CsGeH3(02-21) surface (space group R3m) by r2SCAN+rVV10 => surface energy 0.2 J m⁻²